Computed values

Formula; Symmetry; Method; Crystallographic density D_x [g/cm3]; Nearest-neighbor distance averaged over all atoms [Å]; a [Å]; Unit-cell parameter b [Å]; c lattice constant [Å]; Mean Pt-site bond distance (CN = 6) [Å]
Pt3MoSe6Te2; Pmm2; r2SCAN+D3(BJ); 8.884; 2.559; 3.530; 12.05; 6.195; 2.617